## BaSn4Sb2 (#166)
DFT (PBEsol) results
cell parameter a: 5.176 angstrom
lattice parameter c: 27.88 angstrom